Calculated properties

gaseous La(SMe)3⁺, doublet, cation of: tris(methanethiolato)lanthanum / ωB97X-D3(BJ) / shortest La–S bond length (central atom to ligand) 2.584 Å / largest La–S separation between centre and ligand 2.736 Å / smallest sulfur–lanthanum–sulfur angle 62 ° / widest angle at lanthanum between two La–S bonds 109 °
InGaZnO4 with an amorphous structure, O atom (bonded to 3 In and 1 Ga; 3.08 Å from the defect) at an O vacancy (charge 0; the missing O was bonded to 1 In, 1 Ga and 1 Zn; nearest metals Ga at 1.8 Å, In at 2.1 Å, Zn at 2.4 Å, Ga at 2.8 Å and Ga at 3.2 Å) / HSE06 on r2SCAN geometries (remark: such values missed their lab check; a learned potential made the glass; it may ionize in a larger cell) / NQCC C_Q for ¹⁷O -1.18 MHz
amorphous indium gallium zinc oxide with an atomic ratio of In:Ga:Zn = 5:1:3, In atom (neighbours O at 2.08, 2.12, 2.14, 2.16 and 2.20 Å; nearest metal Zn at 3.10 Å; 2.26 Å from the defect) at an O vacancy (charge +1; the missing O was bonded to 1 In, 1 Ga and 1 Zn; nearest metals Ga at 1.6 Å, Zn at 1.7 Å, In at 2.3 Å, Zn at 3.4 Å and In at 3.5 Å) / r²SCAN (remark: not checked against measurements; a learned potential made the glass; it may ionize in a larger cell; this method's Ga and In couplings were 30 to 70% too small in two measured radicals; the isotropic part lacks core polarization; this form is never the stable one in HSE06) / A_iso(¹¹⁵In) -36.2 MHz / ¹¹⁵In hyperfine coupling tensor principal component (smallest in magnitude) -30.3 MHz / middle eigenvalue of the In-115 hyperfine matrix (ordered by magnitude) -38.4 MHz / strongest principal hyperfine coupling to the indium-115 nucleus -39.9 MHz
bare α-Al2O3(1-102) / HSE06//r2SCAN+rVV10 (remark: a thin slab's edges, which may be those of its other face) / E_VBM − E_vac -7.35 eV / conduction-band minimum (CBM) referenced to vacuum -1.57 eV
Si27C18O45H54 supercell representing low-k OSG (SiCOH) with 2 terminal methyls per 3 Si, reaction Si-O + NH3 → Si-NH2 + H-O of one molecule with one Si-O bond, transition state for attack on a representative 1.61 Å Si–O bond, attacked Si coordinated by 4 O, leaving O by 2 Si at 145° to that bond / r2SCAN+rVV10 (remark: the glass is a bond-switching model) / imaginary normal-mode frequency with the remainder of the glass matrix immobilized 413 cm-1 / leaving-group distance d(Si–O_lg) at the attacked Si 2.29 Å / distance between the attacked Si and the N of the molecule 1.83 Å / distance between the N of the molecule and the transferred H 1.15 Å / distance of the transferred hydrogen atom from the leaving oxygen atom 1.33 Å
wurtzite AlN with Mg on 4.17% of the cation sites and V on 2.08% of the cation sites, stress-free, one quasi-random Al45Mg2VN48 cell / r²SCAN (remark: not checked against measurements) / cell length a 3.120 Å / c 4.987 Å
the reaction RuO(cod)* → Ru(cod)* + O* on Ru(0001), cod: 1,5-cyclooctadiene / RPBE//rev-vdW-DF2 (remark: this method puts whole depositions too far uphill) / ΔE_r (each adsorbed species calculated separately) -0.09 eV
Na + Pd system (two neutral atoms in free space), different orbitals for different spins, lowest state found / scalar-relativistic MP2 (remark: unlike r2SCAN's) / net number of unpaired spins at a separation of 0.6 Å 3
gaseous Hf(NMe2)2(NEtMe), name: bis(dimethylamido)(ethylmethylamido)hafnium / binary-encounter-Bethe (BEB) theory on Hartree-Fock orbitals with an ωB97M-V threshold (remark: not checked against measurements; Hartree-Fock's electronic state may differ from DFT's) / peak electron-impact total ionization cross section (TICS) 30.6 Å² / peak position of the electron-impact ionization cross section 74 eV
[Au(H2O)4]³⁺(aq) + C2H2N3⁻(aq) ⇌ [Au(C2H3N3)(OH)(H2O)2]²⁺(aq) + H2O, ligand, in any protonation state: 1,2,4-triazole / ωB97M-V/SMD//B3LYP-D4 with no outer waters (remark: this method missed its lab check; the method's mean absolute error on like measurements is 8.1 log units) / base-10 logarithm of the binding constant K at 25 °C 46.4 / standard Gibbs energy of reaction (Δ_rG°) at 25 °C -264.9 kJ/mol
non-crystalline In-Zn oxide of metal composition In:Zn = 5:1, O atom (bonded to 3 In and 1 Zn; 3.38 Å from the defect) at an O vacancy holding two H (charge +2; as one H on metal and a hydroxyl; the missing O was bonded to 3 In; nearest metals In at 2.1 Å, In at 2.1 Å, In at 2.3 Å, In at 3.4 Å and In at 3.6 Å) / HSE06 on r2SCAN geometries (remark: such values missed their lab check; a learned potential made the glass; includes a lasting rearrangement of the glass) / NQCC C_Q for ¹⁷O 2.85 MHz
the reactant complex of the gas-phase reaction Al(CH3CH(CH3)O)(CH3)2 + SiH(NH2)3 → AlH(CH3)2 + Si(NH2)3(OCH(CH3)2), singlet; second reactant: a molecular model of a hydride on nitride; surface modeled: silicon nitride / PBE0-D3(BJ)//ωB97X-D3(BJ) (remark: not checked against measurements) / ΔH(298 K) relative to separated reactants -111.5 kJ/mol
otherwise H-covered Si(001)-2×1, reaction Ge2H6(g) → GeH3* + GeH3* (dissociative adsorption) at neighbouring atoms of two dimers in one row (bare Ge and bare Ge), 2.36 nm² cell / transition-state theory on r2SCAN+rVV10 (remark: this method missed its lab check on barriers) / log10 k_ads→TS (k in s⁻¹) at 800 °C 9.6 / log10 k_ads→TS (k in s⁻¹) at 1000 °C 10.0
Ir3Si5 in P21/c, monoclinic / rev-vdW-DF2 (remark: not checked against measurements) / Δ_fG at T = 200 °C within the harmonic approximation -0.572 eV/atom / Δ_fG at T = 300 °C within the harmonic approximation -0.570 eV/atom / Δ_fG at T = 400 °C within the harmonic approximation -0.569 eV/atom
the reaction cyclo[CH2CH2CH2CH2CH2]* → cyclo[CH2CH2CH2CH2CH]* + H* on Mo(111) / r2SCAN+rVV10//rev-vdW-DF2 (remark: not checked against measurements) / ΔE_r (each adsorbed species calculated separately) -0.52 eV
reaction Ni(CH2CHCH2)(Cp)* → Ni(cyclo[CCHCHCHCH])(CH2CHCH2)* + H* on Al/Ni-terminated NiAl(110) precovered with 3.2 I per nm², supercell area of 0.94 nm² / harmonic transition-state theory on optB88-vdW//rev-vdW-DF2 (remark: the same calculation in rev-vdW-DF2 missed its lab check on clean surfaces' barriers) / log10 k_fwd (s⁻¹) at 200 °C 3.0 / log10 k_fwd (s⁻¹) at 300 °C 4.6 / log10 k_fwd (s⁻¹) at 400 °C 5.7 / log₁₀ of the reaction probability per gas-surface collision at 300 °C, without blocking by the layer -5.2
additional ruthenium atom in the amorphous HfSiO4 matrix, charge state q = +3, lowest-energy site per supercell, averaged over supercells / r²SCAN (remark: a learned potential made the glass) / Q_B(Ru) 1.55 e / total spin magnetic moment 1.7 Bohr magnetons
bare m-ZrO2(-111) surface, surface Zr atom (bonded to 6 O, and to S of the adsorbate; 1.3 Å below the adsorbate-free surface's top heavy atom) beside reacted H2S (split into SH (on Zr) and H (on O)), areal coverage of 0.75 per square nanometer / r2SCAN ΔSCF on r2SCAN+rVV10 geometries (remark: its lab check passed, but had no case like this; its calibration, in a metal, may not carry over; other products may be lower; less sure for a transition metal in a compound) / Zr 3d5/2 core-level binding energy (CLBE, from the surface's pre-adsorption vacuum level, aligned to one measured peak) 186.55 eV
tin on the boron site in freestanding monolayer h-BN / r2SCAN+rVV10+SOC (remark: such values missed their lab check) / (0/-) thermodynamic transition level above the valence band edge 2.01 eV / absolute (0/-1) transition level (vacuum level = 0) -4.03 eV
gaseous Hf(OH), name: hydroxohafnium / ωB97M-V//ωB97X-D3(BJ) (remark: not checked against measurements; spin-contaminated) / IE_v 6.54 eV / adiabatic IP 6.42 eV
amorphous indium gallium zinc oxide with an atomic ratio of In:Ga:Zn = 2:2:1, O atom (bonded to 1 Ga and 2 Zn; 3.35 Å from the defect) at interstitial H (charge +1; as a hydroxyl; nearest metals Ga at 2.5 Å, Zn at 2.6 Å, In at 2.8 Å, In at 2.8 Å and In at 3.0 Å) / r²SCAN (remark: not checked against measurements; a learned potential made the glass; without the cell's charged background, about 0.2 eV higher per unit of positive charge; with the core hole its sign may differ) / initial-state O 1s core-level shift (CLS) from the mean O binding energy in the defect-free film 0.28 eV / ΔE_B(O 1s, initial state) with respect to the same site in the defect-free cell 0.36 eV
amorphous indium gallium zinc oxide with an atomic ratio of In:Ga:Zn = 5:1:6, O atom (bonded to 3 In at 2.10 Å), non-defective cell, melt-quench realization 2 / LAK on r2SCAN geometries (remark: such values missed their lab check; a learned potential made the glass) / NQCC C_Q for ¹⁷O 4.43 MHz
silanol-terminated SiO2 (α-cristobalite, (101) face) with 4.9 single ≡Si–OH sites per nm², surface O atom (bonded to H and Si, and to Hf of the adsorbate; 0.1 Å below the adsorbate-free surface's top heavy atom) beside the adsorbed product of the step O-Hf(NEtMe)3* + H → O-Hf(NEtMe)2* + HNEtMe (earlier: Hf(NEtMe)4 binds at O-H and loses NEtMe as HNEtMe), areal coverage of 0.61 per square nanometer / HSE06 ΔSCF on r2SCAN+rVV10 geometries (remark: its lab check passed, but had no case like this; the product may have lower forms; less sure, as electrons probably drifted into a level that the hole pulls down) / O 1s core-level binding energy (CLBE, from the surface's pre-adsorption vacuum level, aligned to one measured peak) 539.07 eV / binding energy offset of the oxygen 1s photoemission peak from the substrate's own peak 1.12 eV
4H-SiC, F_{C} defect, 4H structure, h site of the C sublattice, defect charge +3, 1 × 10^20 defects per cm³, scattering by free carriers omitted, mean over directions / r2SCAN + T-matrix and Boltzmann transport (remark: this method missed its lab check on dopants that give free carriers; the defect's scattering is probably a little low; rough, as a distortion around the defect is nearly unstable) / loss of lattice thermal conductivity (LTC) at 300 K 58 % / Δ(1/κ) at 300 K 3.2 m K/kW